Computed values

1. RhCl on the Al/Rh-terminated (110) surface of RhAl at an initial CH coverage of 7.9 nm⁻², supercell area of 1.01 nm²: optB88-vdW//rev-vdW-DF2 (remark: the same calculation in rev-vdW-DF2 missed its lab check on clean surfaces; the surface itself rearranges; the search may have missed a lower arrangement of the layer) formation energy (against Rh(s), HCl(g) and H2(g)) -1.31 eV, change in adsorption energy from the clean surface (positive if weaker) -1.03 eV
2. HfB₂ (P6/mmm, no. 191), neutral Hf-site vacancy, Hf chemical potential set to that of the pure element: PBEsol on rescaled r2SCAN geometries (remark: not checked against measurements) formation energy 5.1 eV